Computed values

Formula & System & Functional & Remark & Lowest-energy charge state throughout the monolayer MoS$_2$ gap [e] \\
\hline
an O vacancy near the interface of amorphous Al2O3 on monolayer MoS2 & 4.4 Å into the amorphous Al2O3 from interface 1, at a site bonded to 3 Al & HISS & one site in one model; shallow levels aren't counted; includes a wider rearrangement of the stack; a lower structure may be missing & 2 \\